Computed values

LAK on r²SCAN geometries gives rutile GeO2:Sb (P42/mnm) with Sb_Ge on 2.08% of Ge sites, 7.5×10²⁰ cm⁻³ (neutral dopants arranged periodically, fixed undoped r2SCAN cell, without spin-orbit interaction) (remark: not checked against measurements) a dopant scattering potential for electrons (rms matrix element times cell volume, between states 0.62 Å⁻¹ apart and 1.07 eV from the band edge) of 100 eV Å³.

LAK on r²SCAN geometries gives α-Ga2O3 (R-3c) with Mo on 1.56% of the Ga sites (6.5×10²⁰ cm⁻³) (periodic array of neutral dopants, at the undoped r2SCAN lattice, no spin-orbit coupling) (remark: not checked against measurements) a dopant scattering potential for electrons (rms matrix element times cell volume, between states 0.59 Å⁻¹ apart and 1.04 eV from the band edge) of 34 eV Å³.

TASK on r²SCAN geometries gives InP (F-43m) at 6.25% Ga occupancy of the In site (1.2×10²¹ Ga atoms per cm³) (ordered neutral dopants, r2SCAN+rVV10 lattice parameters of the pristine host, spin-orbit coupling neglected) (remark: not checked against measurements) a dopant scattering potential for electrons (rms matrix element times cell volume, between states 1.07 Å⁻¹ apart and 0.81 eV from the band edge) of 24 eV Å³.

LAK on r²SCAN geometries gives Si3Ge:Bi (P-4m2, [Bi] = 1.9×10²⁰ cm⁻³, 0.521% of Si sites) (ordered alloy, periodic neutral dopants, site beside 2 Si and 2 Ge, undoped r2SCAN lattice, site symmetry mm2, no SOC) (remark: not checked against measurements; another form is close in energy, and other methods may prefer it) a dopant scattering potential for electrons (rms matrix element times cell volume, between states 0.40 Å⁻¹ apart and 0.20 eV from the band edge) of 84 eV Å³.